Simulation summary

r²SCAN run on C36 Laves phase NbCo2, uniaxial [1-100] strain of +1.6% finished: lattice constant a = 4.769 Å, lattice constant c = 15.34 Å, density = 9.365 g/cm³, mean distance to the nearest neighbour = 2.479 Å, shortest distance from Co to its first shell of neighbours = 2.323 Å, longest distance from Co to its first shell of neighbours = 2.406 Å [experiment: unstrained NbCo2 (C36, P63/mmc): a = 4.74, c = 15.46 Å]
r²SCAN run on Cd1 Ge1 O6 Si1 Zn1 [R3, rhombohedral] finished: lattice constant a = 4.953 Å, lattice constant c = 14.42 Å, density = 6.091 g/cm³, mean distance to the nearest neighbour = 1.866 Å, shortest distance from Ge to its first shell of neighbours = 1.855 Å, longest distance from Ge to its first shell of neighbours = 1.960 Å
r²SCAN run on Bi2 O3 [P42/mcm, tetragonal] finished: lattice constant a = 5.463 Å, lattice constant c = 5.650 Å, density = 9.177 g/cm³, mean distance to the nearest neighbour = 2.346 Å [experiment: Bi2 O3 (α, P21/c): density = 9.2 g/cm³ (directly measured density)]
r²SCAN+D3(BJ) run on Hf1 S1 Sn1 Te3 [Pm, monoclinic] finished: lattice constant a = 6.624 Å, lattice constant b = 3.859 Å, lattice constant c = 7.197 Å, density = 6.429 g/cm³, mean distance to the nearest neighbour = 2.719 Å, β of the conventional cell = 91.15 °
GGA-PBE run on Bi1 Cd2 P1 Te6 [P31m, trigonal] finished: lattice constant a = 7.189 Å, lattice constant c = 7.078 Å, density = 6.449 g/cm³, mean distance to the nearest neighbour = 2.838 Å
GGA-PBE run on Fe [I4/mmm, tetragonal], +1% equibiaxial strain in (001) finished: lattice constant a = 2.443 Å, lattice constant c = 3.651 Å, density = 8.512 g/cm³, mean distance to the nearest neighbour = 2.443 Å, shortest distance from Fe to its first shell of neighbours = 2.443 Å, longest distance from Fe to its first shell of neighbours = 2.513 Å [experiment: unstrained Fe (bcc, Im-3m): density = 7.8 g/cm³]
GGA-PBEsol run on Ca1 Ce1 O6 Ru2 [R32, rhombohedral], P = 2 GPa finished: lattice constant a = 5.607 Å, lattice constant c = 12.41 Å, density = 7.052 g/cm³, mean distance to the nearest neighbour = 2.048 Å
GGA-PBE run on InGaTe2 [P4/mmm] finished: lattice constant a = 4.320 Å, lattice constant c = 6.157 Å, density = 6.354 g/cm³, mean distance to the nearest neighbour = 3.055 Å
GGA-PBE run on ordered W0.5Mo0.5Sb [P-6m2, hexagonal] finished: lattice constant a = 3.571 Å, lattice constant c = 7.255 Å, density = 10.85 g/cm³, mean distance to the nearest neighbour = 2.745 Å
PBE+U run on BaCrFeO4 [Cm] finished: lattice constant a = 19.43 Å, lattice constant b = 8.431 Å, lattice constant c = 5.495 Å, β of the conventional cell = 90.20 °
GGA-PBE run on K1 Nb1 O2 S1 [P4mm, tetragonal] finished: lattice constant a = 3.849 Å, lattice constant c = 6.397 Å, density = 3.436 g/cm³, mean distance to the nearest neighbour = 2.206 Å
PBE+U run on Cs3V3C2O12 [P-62m] finished: lattice constant a = 9.467 Å, lattice constant c = 3.668 Å
GGA-PBEsol run on As2 Ga1 In3 N2 [P-4m2, tetragonal] finished: lattice constant a = 3.805 Å, lattice constant c = 21.96 Å, density = 6.184 g/cm³, mean distance to the nearest neighbour = 2.269 Å, shortest distance from N to its first shell of neighbours = 2.113 Å, longest distance from N to its first shell of neighbours = 2.223 Å
GGA-PBE run on Cu1 Zn3 [P63/mmc, hexagonal] finished: lattice constant a = 5.466 Å, lattice constant c = 4.278 Å, density = 7.790 g/cm³, mean distance to the nearest neighbour = 2.642 Å
GGA-PBEsol run on HfZr3O8 [I-42m], -1.5% biaxial strain in the (110) plane finished: lattice constant a = 5.056 Å, lattice constant c = 10.19 Å, density = 7.396 g/cm³, mean distance to the nearest neighbour = 2.069 Å, shortest distance from Zr to its first shell of neighbours = 2.063 Å, longest distance from Zr to its first shell of neighbours = 2.092 Å
GGA-PBEsol run on Sn3Ge3Se3TeS2 [Amm2] finished: lattice constant a = 5.786 Å, lattice constant b = 5.767 Å, lattice constant c = 17.30 Å, density = 5.768 g/cm³, mean distance to the nearest neighbour = 2.706 Å, shortest distance from Sn to its first shell of neighbours = 2.643 Å